First-principles data

Calculations on Au3TaZn2 [#123] with DFT (r2SCAN) yield a bulk resistivity at room temperature of 12.2 μΩ-cm.